Formula	Symmetry	System	Theory	Remark	Highest zone-center phonon frequency [cm-1]
CdHgS4Zn2	P-42m	applied [110]–[001] shear of +1.8%	r²SCAN	without LO-TO splitting	306
B4Nb2V	Immm	-	GGA-PBEsol	without LO-TO splitting	921
ScW4Zr	F-43m	-0.75% isotropic strain within the (111) plane	r²SCAN	without LO-TO splitting	256
InRu2Ta	Fm-3m	-	HSE12s	without LO-TO splitting	246
In5Ni6Sn	R32	applied [0001]–[1-100] shear of +1.5%	GGA-PBEsol	without LO-TO splitting	234
CGe3HfNbSi2	Cm	-	r²SCAN	without LO-TO splitting	635
TiPtGe	P-6m2	-	HSE	without LO-TO splitting	245
Zn2PBr	I-42d	-1.5% uniaxial strain along [001], other dimensions held	r²SCAN	without LO-TO splitting	417
Se2TeZn3	Imm2	biaxially strained by +3% in the (001) plane, cell otherwise fixed	GGA-PBEsol	without LO-TO splitting	196
B2Br2O3Sn	P31m	-	rVV10	without LO-TO splitting	1077
γ-CuTi	P4/nmm	-	HSE	without LO-TO splitting	320
AuMgPd2	P4/mmm	-	GGA-PBEsol	without LO-TO splitting	251
ZrMoSi	Pnma	-	GGA-PBEsol	without LO-TO splitting	406
La2AgAu	R-3m	-	HSE	without LO-TO splitting	109
AsBaISr	R3m	+1.6% isotropic strain within the (11-20) plane	r²SCAN	without LO-TO splitting	147
MoNb2Ru	Fm-3m	-	GGA-PBEsol	without LO-TO splitting	229
CdCs2O4Zr	I-4	-	GGA-PBEsol	without LO-TO splitting	732
AuNSr6	C2/m	-	HSE	without LO-TO splitting	262
GeO2SiSr6	Imm2	at a pressure of 1.5 GPa	GGA-PBEsol	without LO-TO splitting	361
InPd7	I4/mmm	+1% [100] uniaxial strain	HSE	without LO-TO splitting	207
Sn3SiO8	R-3	-	r²SCAN	without LO-TO splitting	732
discandium carbide	P-3m1	-1% isotropic strain within the (0001) plane	GGA-PBEsol	without LO-TO splitting	491
Al6CuRu	Fm-3m	-	r²SCAN	without LO-TO splitting	400
BeMn3Te4	P3m1	at the lattice parameters of BeCd3Te4	GGA-PBEsol	without LO-TO splitting	408